Calculated properties

According to transition-state theory with Eckart tunneling on ωB97M-V//ωB97X-D3(BJ), the gas-phase ligand exchange Ni(acac)2 + SiH3N(CH3)2 → Ni(N(CH3)2)(acac) + SiH3OC(CH3)(CHC(CH3)(O)) (acac: acetylacetonate) (remark: not checked against measurements; a ground state's spin is unsure; a far lower saddle may exist) has a log10 of the reaction probability per collision (100 °C, high-pressure limit) of -16.7, a log10 of the reaction probability per collision (200 °C, high-pressure limit) of -13.3, a log10 of the reaction probability per collision (300 °C, high-pressure limit) of -12.0 and a log10 of the reaction probability per collision (400 °C, high-pressure limit) of -11.4.
According to transition-state theory with Eckart tunneling on ωB97M-V//ωB97X-D3(BJ), the gas-phase ligand exchange SiH3N(CH3)2 + Si(CH3)3(N(CH3)2) → SiH2(N(CH3)2)2 + SiH(CH3)3 (remark: not checked against measurements; part of the path wasn't followed, so the barrier may be higher) has a log10 of the reaction probability per collision (100 °C, high-pressure limit) of -22.7, a log10 of the reaction probability per collision (200 °C, high-pressure limit) of -19.6, a log10 of the reaction probability per collision (300 °C, high-pressure limit) of -17.6 and a log10 of the reaction probability per collision (400 °C, high-pressure limit) of -16.1.
At the transition-state theory with Eckart tunneling on ωB97M-V//ωB97X-D3(BJ) level, the gas-phase protolysis GeCl4 + CH3SH → GeCl3SCH3 + HCl (remark: this method missed its lab check on rates) shows a log10 of the reaction probability per collision (100 °C, high-pressure limit) of -18.8, a log10 of the reaction probability per collision (200 °C, high-pressure limit) of -15.8, a log10 of the reaction probability per collision (300 °C, high-pressure limit) of -13.9 and a log10 of the reaction probability per collision (400 °C, high-pressure limit) of -12.5.